## orthorhombic Ti3TaAl8 (Amm2, No. 38), neutral V_Ti (site 2 of 3), 36-atom cell, from the pure elements
DFT-LDA results
remark: doubtful: it includes the strain energy of another functional's geometry
ΔE_f: 2.27 eV

## monoclinic La6PtSe5 (C2/m, No. 12), neutral V_Se (site 3 of 3), 36-atom cell, from the pure elements
HSE06 hybrid DFT results
remark: doubtful: it includes the strain energy of another functional's geometry
ΔE_f: 4.98 eV

## rhombohedral Ta2Ti3C5 (R-3m, No. 166), neutral V_C (next to 3 Ta and 3 Ti), 40-atom cell, from the pure elements
r2SCAN+SOC results
remark: doubtful: it includes the strain energy of another functional's geometry
ΔE_f: 1.00 eV

## MgAg2Cu (I-4m2), neutral H interstitial, 36-atom cell, from the pure elements
r2SCAN meta-GGA results
ΔE_f: 0.54 eV

## tetragonal HfTi2NbN4 (P4mm, No. 99), neutral Ti_Nb, 32-atom cell, from the pure elements
rev-vdW-DF2 results
remark: doubtful: it includes the strain energy of another functional's geometry
ΔE_f: -1.54 eV

## monoclinic RbSO2H (C2/m, No. 12), neutral V_O (site 2 of 3), 40-atom cell, from the pure elements
DFT-LDA results
remark: doubtful: it includes the strain energy of another functional's geometry
ΔE_f: 3.05 eV

## monoclinic HfSnS2Te2 (Cm, No. 8), neutral V_Sn (next to 4 S and 2 Te), 36-atom cell, from the pure elements
PET-MAD-S 1.6 (machine-learned potential) results
ΔE_f: 2.25 eV

## monoclinic Co2AuAgSn4 (P2/m, No. 10), neutral Co_Sn (next to 2 Ag, 1 Au, 3 Co and 3 Sn), 32-atom cell, from the pure elements
r2SCAN meta-GGA results
remark: doubtful: the cells may be in different spin or electronic states, so their differences needn't come from the stated change
ΔE_f: 1.34 eV

## tetragonal MgV2Ga4 (I4/mmm, No. 139), neutral Vac_Mg, 28-atom cell, from the pure elements
r2SCAN meta-GGA results
ΔE_f: 0.36 eV

## hexagonal SrAs (P-6m2, No. 187), neutral V_Sr (site 1 of 2), 32-atom cell, As-rich
PET-MAD-S 1.6 (machine-learned potential) results
ΔE_f: 1.68 eV

## tetragonal Ti3MoRuCo (P4mm, No. 99), neutral V_Ru, 24-atom cell, from the pure elements
HSE06 hybrid DFT results
remark: doubtful: it includes the strain energy of another functional's geometry
ΔE_f: 1.03 eV

## rhombohedral La3Ag2Al7 (R-3m, No. 166), neutral Al_Ag, 48-atom cell, from the pure elements
DFT (PBEsol) results
ΔE_f: 0.34 eV